Simulation summary

crystal, case, functional, remark, highest filled level relative to the polar Pca21 phase's (aligned at the anions) [eV], lowest empty level relative to the polar Pca21 phase's (aligned at the anions) [eV]
nonpolar Pbcn phase of HfO2 with 6.25% cation-site Y and 3.12% anion-site H substitution, "cell and ions relaxed to zero stress, single Hf30Y2O62H2 SQS cell", HSE06 on r²SCAN+rVV10 geometries, not checked against measurements, -0.26, 0.17
antipolar Pbca ZrO2 co-doped with 3.12% Y on the cation sublattice and 1.56% H on the anion sublattice, "cell and ions relaxed to zero stress, single Zr31YO63H SQS cell", HSE06 on r²SCAN+rVV10 geometries, not checked against measurements, -0.10, -0.18
monoclinic (P21/c) ZrO2 with Sc on 3.12% of cation sites and H on 1.56% of anion sites, "cell and ions relaxed to zero stress, single Zr31ScO63H SQS cell", HSE06 on r²SCAN+rVV10 geometries, not checked against measurements, -0.02, -0.23
tetragonal polymorph of Hf0.75Zr0.25O2 (P42/nmc) with silicon replacing 3.12% of the host cations, "cell and ions relaxed to zero stress, single Hf23Zr8SiO64 SQS cell", HSE06 on r²SCAN+rVV10 geometries, "not checked against measurements; the tetragonal cell is distorted, and is tetragonal only on average", -0.07, -0.04